formula  space group  system  method  remark  result
Ti₄CN₃  No. 166  biaxial ε_∥ = -3%, (0001) plane  r2SCAN  -  density of states within about 0.2 eV of the Fermi energy 0.343 states/eV per atom
Hf₂TiNb₂N₅  No. 107  -  r2SCAN  -  density of states within about 0.2 eV of the Fermi energy 0.358 states/eV per atom
rocksalt lanthanum arsenide  No. 225  -  WC  doubtful  density of states within about 0.2 eV of the Fermi energy 0.109 states/eV per atom
Fe2PtCo  Pmmm  on the lattice of Fe2PtPd  r2SCAN+rVV10  -  density of states within about 0.2 eV of the Fermi energy 0.851 states/eV per atom; Fermi-surface average of v_F 3.324 10⁵ m/s; electron spin polarization in an energy window around E_F -70.48 %; maximum local spin moment 3.132 μ_B